HSE gives orthorhombic Al2O5Ti in Pnnm a net moment of 0.00 μB per atom. Boltzmann equation in PET-MAD, on a structure that the potential relaxed and DFT didn't predicts that Cs4SnTe4 in P-43n (temperature: 300) has a mean lattice thermal conductivity at 300 K by the Boltzmann equation in a learned potential of 0.34 W/(m K), a lattice thermal conductivity in its best direction at 300 K by the Boltzmann equation in a learned potential of 0.34 W/(m K), a lattice thermal conductivity in its worst direction at 300 K by the Boltzmann equation in a learned potential of 0.34 W/(m K), a ratio of the best direction's lattice thermal conductivity to the worst's at 300 K by the Boltzmann equation in a learned potential of 1.00, a mean lattice thermal conductivity with one isotope of each element at 300 K by the Boltzmann equation in a learned potential of 0.35 W/(m K) and a mean width of the phonons, as a share of their frequency, at 300 K by the Boltzmann equation in a learned potential of 4.00 %. anisotropic Eliashberg theory in r²SCAN predicts that rhombohedral C2TiV in R-3m (spin-orbit: if heavy) has a superconducting temperature by anisotropic Eliashberg theory in r2SCAN, with any correction for spin-orbit coupling of 6.0 K. r²SCAN gives trigonal BaLi3Mg2Sb4Y in P3m1 an energy of formation of -0.93 eV per atom. at 0 K, r²SCAN predicts that trigonal CuLaSe2 in P3m1 has a largest clamped Pockels coefficient r of 5.99 pm/V, a clamped n³r in the best direction of 147.2 pm/V and a largest clamped n³r over the permittivity along the field of 9.03 pm/V. r²SCAN predicts that trigonal Ca2N2Sc in P-3m1 has a net moment of 0.00 μB per atom. r²SCAN predicts that hexagonal La5Sb3 in P63/mcm (wavelength: 555, thickness: 10) has a least plasma energy over polarisations of 1.83 eV, a ratio of the second-greatest to the greatest of the three principal plasma energies of 0.57, a reflectance at 555 nm of 35 %, a plasmonic quality −ε1/ε2 at 555 nm of 0.00, a lightness L* of 66 and a redness a* of 2. r²SCAN gives cubic Ga3GeMg3Ni8Ti in Pm-3m a volume of 12.5 Å³ per atom. r²SCAN gives a (211) slab of tetragonal As4BCuSi2 in I-4 (remark: may be polar) a surface energy of 0.91 J/m². r²SCAN+rVV10 predicts that orthorhombic HgLi2Se4Si in Pmn21 has a density of 4.88 g/cm³, an energy above competing phases of -14 meV/atom and a cohesive energy of 3.28 eV/atom. r²SCAN predicts that orthorhombic Cd3Pt2Rb in Cmcm has a resistivity at 300 K of a square wire 8 nm wide in r2SCAN of 68.1 μΩ cm. r²SCAN gives monoclinic In2O7Si2 in C2/m a bulk modulus of 171 GPa. r²SCAN+U+rVV10 predicts that triclinic CF11FeO3Sb2 in P1 has an energy of formation of -2.21 eV per atom. r²SCAN gives cubic AsNiZn in F-43m (spin-orbit: if heavy) a resistivity at 300 K of a square wire 8 nm wide in r2SCAN, with any correction for spin-orbit coupling of 29.0 μΩ cm. In experiments on BiNbO4 (phase not stated), the density is 7.297 g/cm³ (from XRD lattice parameters). r²SCAN gives BiNbO4 in P2/c a density of 7.66 g/cm³, an energy above competing phases of 17 meV/atom and a cohesive energy of 5.63 eV/atom. r²SCAN predicts that hexagonal BaMn3 in P63/mmc has a bulk modulus of 24 GPa.